First-principles data

crystal	symmetry	theory	result
RbScPo2	R-3m	hybrid DFT (HSE06)	computed E_g^dir 1.89 eV; computed E_g (with SOC) 0.44 eV; computed minimum direct band gap with spin-orbit coupling 0.98 eV
Ag2PdCl6	Pnnm	hybrid DFT (HSE06)	computed E_g^dir 1.43 eV; computed E_g (with SOC) 1.38 eV
La3YPt8	R3m	DFT (r2SCAN)	mean atoms-in-molecules (AIM) basin volume for La 19.5 Å^3; mean atoms-in-molecules (AIM) basin volume for Y 14.9 Å^3; mean atoms-in-molecules (AIM) basin volume for Pt 20.3 Å^3
AgScSnTe3	P21/m	r2SCAN+rVV10	computed E_g^dir 0.95 eV; computed E_g (with SOC) 0.56 eV
Ba3SrRhO6	R-3c	DFT (r2SCAN)	total magnetic moment per atom 0.09 μ_B/atom
Co4Ga	I4/m	DFT (r2SCAN)	main component V_zz of the EFG tensor at Co 1.76 ×10²¹ V/m²; η_Q(Co) 0.67; abs(C_Q) for Co 17.9 MHz; highest pure quadrupole resonance frequency of cobalt 3.64 MHz; main component V_zz of the EFG tensor at Ga -0.08 ×10²¹ V/m²; η_Q(Ga) 0.00
PtVS2	P63/mmc	DFT (r2SCAN)	L* value 72; CIELAB red-green coordinate a* 3; yellowness (b*) -2; C*_ab 3
lishizhenite (ZnFe2(SO4)4·14H2O)	-	r2SCAN+U+rVV10	S 3p electron count per atom (filled states) 1.2; S 3p-band center vs. VBM (occupied states) -5.95 eV; O 2p electron count per atom (filled states) 5.0; O 2p-band center vs. VBM (occupied states) -3.27 eV
Hf2Pd8P	Immm	DFT (r2SCAN)	optical absorption per unit volume of a small spherical particle in water between 400 and 700 nm 10 μm²/μm³; optical absorption per unit volume of a small spherical particle in water between 700 and 1350 nm 5.8 μm²/μm³
SrPbSiS4	P21/m	r2SCAN+rVV10 shifted to the HSE06 gap	static refractive index n(0) 2.45; high-frequency dielectric constant ε_∞ 5.99; n(589 nm) 2.58; double refraction at long wavelengths 0.074; birefringence (λ = 589 nm) 0.081; constringence 14
Pb2GeBr6	P-31m	hybrid DFT (HSE06)	computed band-gap energy 2.96 eV
Tl2IrBr2F4	C2/m	r2SCAN+rVV10 shifted to the HSE06 gap	static refractive index n(0) 2.13; high-frequency dielectric constant ε_∞ 4.55; n(589 nm) 2.11; double refraction at long wavelengths 0.270; birefringence (λ = 589 nm) 0.309; direct absorption onset at α = 1 μm⁻¹ 1.69 eV
BaCaCdAs2	Cmc21	r2SCAN + SOC	r2SCAN band gap with spin-orbit coupling 1.01 eV
Mg5Al	P-62m	DFT (r2SCAN)	stiffness matrix element C11 69.6 GPa; stiffness matrix element C12 34.1 GPa; stiffness matrix element C13 29.1 GPa; stiffness matrix element C33 76.9 GPa; stiffness matrix element C44 16.4 GPa
Sc4MgRh2Ga	R-3m	DFT (r2SCAN)	bare intraband plasma frequency ħω_p 3.38 eV; lowest unscreened intraband plasma energy over electric-field directions 3.11 eV; lowest plasmon energy 13.07 eV; solar absorptivity of the opaque material 46 %; fraction of daylight transmitted by a 10-nm-thick film 43 %; width of the hyperbolic region 0.00 eV
Mg5ZrPd4	P4/mmm	DFT (r2SCAN)	shear modulus 30.5 GPa; Young's modulus (Y) 82.3 GPa; Poisson's ratio (μ) 0.35; theoretical density 6.22 g/cc; bulk modulus (K) 91.1 GPa; universal elastic anisotropy index 3.9
LaMg2	P63/mmc	DFT (r2SCAN)	La 5d electron count per atom (filled states) 2.8; mean energy of the filled lanthanum 5d states measured from the Fermi level -1.09 eV; La 4f electron count per atom (filled states) 0.1; mean energy of the filled lanthanum 4f states measured from the Fermi level -0.56 eV
MgMnIn2Br6	P-1	hybrid DFT (HSE06)	computed band-gap energy 3.60 eV
Hg2ZrS2	P-3m1	hybrid DFT (HSE06)	computed band-gap energy 0.35 eV
Y10Sn3Sb3	P-62m	DFT (r2SCAN)	L* value 71; CIELAB red-green coordinate a* 4; yellowness (b*) -1; C*_ab 4
LiGdCl4	I41/a	DFT (r2SCAN)	Gd 5d electron count per atom (filled states) 1.6; Gd 4f electron count per atom (filled states) 7.1; Gd 4f-band center vs. VBM (occupied states) -3.59 eV; Cl 3p electron count per atom (filled states) 5.5; Cl 3p-band center vs. VBM (occupied states) -1.48 eV
La2YSe4	Cmcm	r2SCAN+rVV10	mean atoms-in-molecules (AIM) basin volume for La 22.7 Å^3; mean atoms-in-molecules (AIM) basin volume for Y 16.8 Å^3; mean atoms-in-molecules (AIM) basin volume for Se 35.1 Å^3
CsCe2CuTeSe3	Cmcm	r2SCAN+rVV10	energy above the convex hull 0.0 meV per atom; E_coh 4.71 eV atom⁻¹; theoretical density 5.67 g/cc; formation enthalpy with spin-orbit coupling -1.681 eV atom⁻¹
Na2TbScSe4	P2/m	DFT (r2SCAN)	shortest Sc–Se bond length 2.75 Å; shortest Tb–Se bond length 2.85 Å; shortest Na–Se bond length 2.96 Å